compound & space group & case & theory & remark & result \\
\hline
argutite (germanium(IV) oxide) & - & nickel incorporated on the germanium sublattice, charge -2, spin 1, about D2h symmetry, nucleus: O with 3 Ge at 1.86 to 1.90 Å, 4.38 Å from the atom with the most spin, mean of 2 alike & DD-PBE0 on HSE06 geometries & - & ¹⁷O A$_{iso}$ -4.29 MHz; electron–nuclear dipolar coupling constant T for ¹⁷O (A∥ = A$_{iso}$ + 2T) -0.35 MHz; electric quadrupole interaction constant eQV_zz/h of O-17 7.69 MHz; Voronoi spin population of the atom 0.003 electrons \\
MgO (magnesium monoxide) & No. 225 & boron-lithium pair (B$_{\mathrm{Mg}}$–Li$_{\mathrm{Mg}}$), charge 0, Cs symmetry, atom: the defect's B, with 3 O, 2 Mg and 1 Li as neighbours & r²SCAN & - & largest eigenvalue of the on-site force-constant matrix (all other atoms held fixed) 45.5 eV/Å²; middle eigenvalue of the on-site force-constant matrix with all other atoms held fixed 36.6 eV/Å²; lowest eigenvalue of the single-atom Hessian (all other atoms frozen) 16.5 eV/Å² \\
beta-trisilicon tetranitride & - & oxygen-vacancy pair (O$_{\mathrm{N}}$–V$_{\mathrm{N}}$), 3-fold Si-coordinated N site (mean distance 1.73 Å) and 3-fold Si-coordinated N site (mean distance 1.74 Å), total magnetic moment 0 μB for q = +2 and 1 μB for q = +1, metastable configuration for q = +2 & r²SCAN & one charge is never the lowest (negative U); the pair isn't bound at some charges; this method missed its lab check & (2+/+) thermodynamic transition level above the valence band edge 1.11 eV; (2+/+) thermodynamic transition level below the conduction band edge 3.88 eV \\
Ge(100)(2×1) with 0.5 ML OH and 0.5 ML H paired on each dimer, with OH confined to one side of the row & - & surface O atom (bonded to H and Ge, and to Hf of the adsorbate; 0.1 Å above the adsorbate-free surface's top heavy atom) beside reacted HfCl4 (split into Cl3HHfO (with OH from the slab, on O) and Cl (on Ge)), 0.78 nm⁻² coverage & r2SCAN+rVV10 & other products may be lower & O-H bond distance 0.97 angstrom; O-Ge bond distance 1.88 angstrom; length of the O-Hf bond to the adsorbed species 2.23 angstrom \\
fcc Ir Σ7(321)[$\bar{1}$11] symmetric tilt GB with Mg solute & - & dopant on Ir site, 1.21 dopant atoms/nm² & r2SCAN + Landauer transport & this method missed its lab check on pure metals' clean boundaries; may not be converged & solute contribution to the specific grain boundary resistance 0.034 fΩ m²; RA product 0.789 fΩ m²; mean reflection coefficient for electrons 61.2 %; ballistic Landauer conductance per unit area 0.7764 ×10¹⁵ S/m² \\
a-Ga-Zn-O (cation ratio Ga:Zn = 1:5) & - & H atom (neighbours Ga at 1.64 Å (which has 3 O), Zn at 1.72 Å (3 O); nearest O at 2.56 and 2.75 Å) at an O vacancy holding one H (charge +1; as H on metal; the missing O was bonded to 1 Ga and 3 Zn; nearest metals Ga at 1.7 Å, Zn at 2.0 Å, Zn at 2.3 Å, Zn at 2.4 Å and Zn at 3.4 Å) & HSE06 on r2SCAN geometries & such values missed their lab check, which had only other elements; a learned potential made the glass & NQCC C_Q for ²H 0.067 MHz; electric field gradient asymmetry parameter 0.45 \\
α-cristobalite SiO2(101) with 4.9 single silanols per nm² & - & reaction O-H* + ReF6 → O-ReF5* + HF (first ligand exchange), 1.63 nm² cell & transition-state theory on HSE06-D3(BJ)//r2SCAN+rVV10 with a ωB97M-V cluster correction & r2SCAN+rVV10 missed its lab check on barriers & log10(k/s⁻¹) from the adsorbed state at 300 °C 6.1; log10(k/s⁻¹) from the adsorbed state at 400 °C 6.8 \\
P21/c monoclinic phase of Hf$_{0.5}$Zr$_{0.5}$O$_{2}$ with N dopants at 3.12% of anion sites and charge-neutralizing O vacancies at 1.56% of sites & - & in-plane lattice fixed to the polar phase's (001) plane at -2% biaxial strain, most stable orientation of this phase, one Hf$_{16}$Zr$_{16}$O$_{61}$N$_{2}$ special quasirandom structure & r2SCAN+rVV10 & - & Born effective charge Z* of Hf (average) 5.14 e; Born effective charge Z* of Zr (average) 5.25 e; Born effective charge Z* of O (average) -2.62 e; Born effective charge Z* of N (average) -3.14 e \\
near-interface In_P in the Al$_{2}$O$_{3}$/In-terminated InP(001) system & - & 7.8 Å into the InP from interface 2, the lower cation-terminated (001) face of InP against Al2O3, at a site bonded to 4 In & TASK & one site in one model; the same calculation in HSE06 missed its lab check & E(+2/+1) − E$_{V}$, with E$_{V}$ of InP 0.15 eV; E(+1/0) − E$_{V}$, with E$_{V}$ of InP 0.48 eV; E(0/-1) − E$_{V}$, with E$_{V}$ of InP 0.91 eV; E(-1/-2) − E$_{V}$, with E$_{V}$ of InP 1.32 eV \\
aqueous cleavage of the Si-B bond of SiH2(OH)-BH3⁻ (a cluster model of boron-doped silicon) by HF with H3O⁺ & - & reactants plus 3 explicit H2O, preformed etchant complex conc. 1 M, direct non-adduct route & r2SCAN-D4/SMD//B3LYP-D4 & this method missed its lab check; the change with temperature is unreliable & log10 k (Eyring, per bond, k in s⁻¹, 80 °C, 1 M preassociated etchant) 4.0 \\
N$_{2}$H$_{4}$* → 2 NH$_{2}$* on C$_{6}$H$_{6}$-precovered Mo(110) (1.1 C$_{6}$H$_{6}$/nm²) & - & cell cross-section 1.75 nm^2 & rev-vdW-DF2 & not checked against measurements & reaction energy with each species adsorbed separately -2.74 eV \\
2H-phase MoSe$_{2}$ (P63/mmc) with 4.17% Re-for-Mo substitution (dopant concentration 6.7×10²⁰ cm⁻³) & - & bulk layered structure, superlattice of neutral dopant atoms, dopant-free r2SCAN+rVV10 cell parameters & r2SCAN+rVV10 & not checked against measurements; rough, as the carriers share unlike valleys & mean lattice strain Δa/a on cell relaxation -0.102 %; Δc/c upon cell relaxation -0.173 %; relative change in lattice parameter perpendicular to c at zero stress -0.066 %; solute lattice expansion coefficient (linear strain per solute number density) -1.51 Å3; calculated lattice-strain contribution to the doping-induced band gap change -0.008 eV \\
free-standing (010) slab of polar orthorhombic (Pca21) Hf$_{0.5}$Zr$_{0.5}$O$_{2}$ with 6 cation layers & - & polar c axis, alternating Hf/Zr planes, 2 × (O → NH) per 27 Å² surface cell on each side & r2SCAN on r2SCAN+rVV10 geometries & not checked against measurements; the bare film is only metastable & E$_{sub}$ per O replaced by NH (referenced to the clean slab, NH$_{3}$ consumed, H$_{2}$O formed, negative if favored) 0.936 eV \\
bilayer of GaSe-type GaInS2 (S-In-Ga-S from the bottom) on SnS2 in AbC BccB stacking & - & stacking written from the bottom layer up, anion sites capitalized, lattice mismatch fully accommodated by strain & optB86b-vdW & not checked against measurements & vacuum-aligned VBM (upper-side vacuum) -6.235 eV; CBM vs. vacuum (top surface) -5.061 eV \\
gas-phase abstraction Cu(P(CH3)3)Cp + Cl → Cu(P(CH2)(CH3)2)Cp + HCl & - & - & ωB97X-D3(BJ) & - & ΔS of reaction at 1 bar and 298 K 36.9 J/(mol K); zero-point energy difference (products minus reactants) -19.1 kJ mol⁻¹ \\
a-Ga-Zn-O (cation ratio Ga:Zn = 2:1) & - & Ga atom (bonded to 4 O; 2.37 Å from the defect) at interstitial H (charge +1; as a hydroxyl; nearest metals Ga at 2.4 Å, Zn at 2.5 Å, Ga at 2.5 Å, Ga at 2.6 Å and Zn at 3.3 Å) & LAK on r2SCAN geometries & such values missed their lab check; a learned potential made the glass & ⁷¹Ga quadrupolar coupling constant C_Q 18.3 MHz \\